First-principles data

Na3Nd2TbSe6 (C2/m) was studied in r2SCAN+rVV10 shifted to the HSE06 gap (remark: 4f levels left out), where its theoretical onset above band gap equals 0.81 eV, its onset of direct absorption at 10 per μm equals 3.41 eV, its direct absorption at 589 nm equals 0.00 per μm and its efficiency of an ideal solar cell 0.5 μm thick by direct absorption equals 1.6 %.

Within r2SCAN+rVV10 shifted to the HSE06 gap, Sr5Bi2Te2S6 (P-3m1) is found to have a theoretical onset above band gap of 0.37 eV, an onset of direct absorption at 10 per μm of 2.37 eV, a direct absorption at 589 nm of 1.7 per μm and an efficiency of an ideal solar cell 0.5 μm thick by direct absorption of 21.2 %.

Within r2SCAN shifted to the HSE06 gap, K2CmF6 (Immm) is found to have a theoretical onset above band gap of 0.45 eV, an onset of direct absorption at 10 per μm of 3.98 eV, a direct absorption at 589 nm of 0.00 per μm and an efficiency of an ideal solar cell 0.5 μm thick by direct absorption of 6.4 %.

K3Bi3SnS8 (R-3m) was studied in r2SCAN+rVV10 shifted to the HSE06 gap, where its theoretical onset above band gap equals 0.65 eV, its onset of direct absorption at 10 per μm equals 3.27 eV, its direct absorption at 589 nm equals 0.00 per μm and its efficiency of an ideal solar cell 0.5 μm thick by direct absorption equals 7.1 %.

Within r2SCAN+U shifted to the HSE06 gap, MgTi2Si4O12 (P1) is found to have a theoretical onset above band gap of 0.02 eV, an onset of direct absorption at 10 per μm of 6.45 eV, a direct absorption at 589 nm of 0.00 per μm and an efficiency of an ideal solar cell 0.5 μm thick by direct absorption of 5.2 %.

Rb3Au3Sb2 (R-3m) was studied in r2SCAN+rVV10 shifted to the HSE06 gap, where its theoretical onset above band gap equals 0.31 eV, its onset of direct absorption at 10 per μm equals 2.24 eV, its direct absorption at 589 nm equals 5.0 per μm and its efficiency of an ideal solar cell 0.5 μm thick by direct absorption equals 21.7 %.

TlFeO3 (Pnma) was studied in r2SCAN+U shifted to the HSE06 gap, where its theoretical onset above band gap equals 0.78 eV, its onset of direct absorption at 10 per μm equals 2.82 eV, its direct absorption at 589 nm equals 0.40 per μm and its efficiency of an ideal solar cell 0.5 μm thick by direct absorption equals 11.6 %.

Within r2SCAN+rVV10 shifted to the HSE06 gap, RbCuZrSe3 (P21/m) is found to have a theoretical onset above band gap of 0.66 eV, an onset of direct absorption at 10 per μm of 2.45 eV, a direct absorption at 589 nm of 6.5 per μm and an efficiency of an ideal solar cell 0.5 μm thick by direct absorption of 19.8 %.